First-principles data

HfTa2C3 (P-3m1) | MACE-MPA-0 (machine-learned potential) | incompressibility: 353 GPa
Nb2CoNi (Pmmm) | PET-OMat-S (machine-learned potential) | incompressibility: 189 GPa
Sc2LuAlO6 (R3) | SevenNet-0 (machine-learned potential) | incompressibility: 180 GPa
sodium metasilicate (Cmc2_1) | SevenNet-l3i5 (machine-learned potential) | incompressibility: 63 GPa
InScO3 (Cm) | SevenNet-l3i5+D3(BJ) (machine-learned potential) | incompressibility: 139 GPa
Mg3GaC (Pm-3m) | DFT-PBEsol | incompressibility: 68 GPa
Sr2TiNbO6 (P4/mmm) | PET-OMat-S (machine-learned potential) | incompressibility: 168 GPa
palladium silicide (Fm-3m) | PET-OMat-S (machine-learned potential) | incompressibility: 157 GPa